crystal & space group & system & theory & remark & result \\
\hline
monoclinic HfO₂ & P2₁/c, No. 14 & P_O center, charge 0, spin 1/2, on the O site with 3 Hf at a mean 2.08 Å, about C1 symmetry, nucleus: O with 3 Hf at 2.06 to 2.17 Å, 2.59 Å from the atom with the most spin & hybrid DFT (HSE06) & this charge is never the stable one; the sign means little, as η is near 1 & quadrupole coupling eQVzz/h of ¹⁷O 1.31 MHz; field-gradient asymmetry η 1 \\
α-quartz SiO2 & P3221 & vacancy of Si, charge -3, spin 1/2, about C1 symmetry, nucleus: O with 1 Si at 1.61 Å, with the most spin & r2SCAN on HSE06 geometries & HSE06, which gave the structure, may spread the hole too far & quadrupole coupling eQVzz/h of ¹⁷O -10.2 MHz; net spin on the atom (in its Voronoi cell) 0.639 electrons \\
indium gallium zinc oxide InGaZnO₄ & P2/m, No. 10 & Ga_Zn-Oᵢ associate, Ga and Zn ordered in rows, charge 0, spin 1/2, about C1 symmetry, nucleus: O with 2 Ga at 1.81 to 1.88 Å, part of the defect and with the most spin & PBEsol on HSE06 geometries & this charge is never the stable one; the sign means little, as η is near 1 & quadrupole coupling eQVzz/h of ¹⁷O -7.48 MHz \\
α-Al₂O₃ & R3̄c, No. 167 & C_O-N_O associate, charge 0, spin 1/2, about C1 symmetry, nucleus: O with 3 Al at 1.79 to 1.86 Å, 2.56 Å from the atom with the most spin & r2SCAN on HSE06 geometries & - & quadrupole coupling eQVzz/h of ¹⁷O 1.85 MHz; net spin on the atom (in its Voronoi cell) 0.043 electrons \\